Simulation summary

1. Pca2_1 HfO2 (010) slab in vacuum (6 cation layers), polar axis c, with 1 HF taken up on each face per 26 Å² cell: HSE06 on r2SCAN+rVV10 geometries (remark: not checked against measurements; sensitive to the arrangement of H; the k-mesh can miss a band edge) depth of the bulk conduction band minimum below the mean vacuum level of the two faces 2.92 eV
2. Pca2_1 Hf0.5Zr0.5O2 (010) slab in vacuum (6 cation layers), polar axis c, Hf and Zr in alternate planes, with 2 HF taken up on each face per 27 Å² cell: one-shot HSE06 on r2SCAN+rVV10 orbitals and geometries (remark: not checked against measurements; sensitive to the arrangement of H; the k-mesh can miss a band edge) depth of the bulk conduction band minimum below the mean vacuum level of the two faces 2.89 eV